DFT results

* BaSeBr in Immm, #71, [010] axis strained uniaxially by -4.5%: SevenNet-0 (machine-learned potential) energy relative to the unstrained cell 4.796 meV/atom, uniaxial stress, positive in tension -0.944 GPa
* Ca2Mg3InZn6 in I4mm: r²SCAN volume 19.8 Å³ per atom